hexagonal FeRh2Ni (No. 187), (11-20)-oriented surface, 3.9 Å slab by GGA-PBEsol (remark: doubtful) -> WF 4.56 eV
trigonal TaMoS2Se2 (No. 156), bismuth at the selenium position (Bi_Se) (next to 3 Mo), 1/8 substitution by LDA -> electronic DOS in a window of about ±0.4 eV centered on the Fermi energy 0.493 states/eV per atom
tetragonal ordered InP0.75Sb0.25 (No. 121), neutral interstitial hydrogen atom (H_i), 32 atoms per supercell by GGA-PBE -> calculated widest band gap in the vicinity of the Fermi level 0.323 eV, calculated HOMO-LUMO gap 0.000 eV
monoclinic CrPAs (No. 12), (100)-oriented surface, 7.3 Å slab by GGA-PBE (remark: doubtful) -> WF 4.49 eV
Pd16SbPI2 (I-4) by LDA -> electronic DOS in a window of about ±0.4 eV centered on the Fermi energy 0.552 states/eV per atom
AuCu3-type ScIn3 by GGA-PBEsol -> lattice parameter a 4.454 angstrom [lab value: a = 4.477 Å (Cu3Au type)]
orthorhombic ordered Hf0.5Zr0.5O2 (No. 59), (010)-oriented surface, 7.2 Å slab by HSE06@PBE -> CBM depth below vacuum 1.62 eV
delta-tungsten mononitride, (11-20)-oriented surface, 7.1 Å slab by GGA-PBEsol -> electronic DOS in a window of about ±0.2 eV centered on the Fermi energy 0.627 states/eV per atom
monoclinic Si4C3Ge (No. 8), (010)-oriented surface, 4.8 Å slab by revPBE (remark: doubtful: it includes the strain energy of another functional's geometry) -> E_surf 1.21 J/m^2
Hf3Co3Ge2Si (P-6) by GGA-PBE (remark: doubtful) -> magnetization M 0.10 μ_B/atom
Cd3HgTe4 (P-43m) by GGA-PBEsol -> Voigt–Reuss–Hill shear modulus 13.86 GPa, polycrystalline Young's modulus (Hill) 37.42 GPa, enthalpy of mixing ΔH_mix from the F-43m end members CdTe and HgTe 3.374 meV/atom, ν_VRH 0.350, longitudinal sound speed in the polycrystalline material 3.076 km/s, transverse wave speed cT in a polycrystalline solid 1.478 km/s
NiAs-type PtSn, (10-10)-oriented surface, 10.7 Å slab by GGA-PBEsol (remark: doubtful) -> WF 4.45 eV
orthorhombic ordered TaAs0.5P0.5 (No. 44), (010)-oriented surface, 3.4 Å slab by GGA-PBEsol (remark: doubtful: it includes the strain energy of another functional's geometry) -> E_surf 2.06 J/m^2
cubic TiMg (No. 221), (110)-oriented surface, 9.4 Å slab by PW91 -> electronic DOS in a window of about ±0.2 eV centered on the Fermi energy 1.384 states/eV per atom
CdO (Fm-3m), (110) surface, 11.8 Å film by MACE-MPA-0 (machine-learned potential) -> E_surf 1.09 J/m^2 [lab value: CdO (Fm-3m): mean surface energy 0.5 J/m² (rough surface enthalpy from heat of dissolution of powder, heat of solution calorimetry)]
monoclinic TaWTe4 (No. 8), isolated sheet, number of layers: 2 by GGA-PBEsol -> WF 4.86 eV
rhombohedral GeSe (R3m), neutral Ge vacancy, 32-atom cell, Ge-rich by LDA (remark: doubtful: it includes the strain energy of another functional's geometry) -> E_f 0.91 eV
trigonal SiH (No. 164), isolated sheet, number of layers: 3 by rev-vdW-DF2 -> calculated energy gap 2.07 eV
monoclinic TiSi3O8 (No. 12) by GGA-PBE -> lattice parameter a 8.640 angstrom, lattice parameter b 5.555 angstrom, cell parameter along the c axis 4.343 angstrom
alpha-potassium hydrogen fluoride (I4/mcm, no. 140), rubidium substituting for potassium, substitution level 1/8 by r²SCANh -> calculated widest band gap in the vicinity of the Fermi level 9.015 eV, calculated HOMO-LUMO gap 9.015 eV
trigonal magnesium silicon nitride (MgSiN2) (No. 156), (11-20)-oriented surface, 4.7 Å slab by GGA-PBE -> CBM depth below vacuum 3.62 eV
wolframite-type scandium tantalate (No. 13), (010)-oriented surface, 11.4 Å slab by HSEsol -> calculated direct band gap 5.628 eV
triclinic ordered Mg0.75Zn0.25SiN2 (No. 1) by GGA-PBEsol -> directionally averaged hole effective mass (harmonic mean) 1.206 mₑ, enthalpy of mixing ΔH_mix from the Pna21 end members ZnSiN2 and MgSiN2 -1.290 meV/atom
orthorhombic cesium telluride (Cs2Te) (No. 62), (001)-oriented surface, 11.4 Å slab by PET-OMAD-S (machine-learned potential) -> E_surf 0.16 J/m^2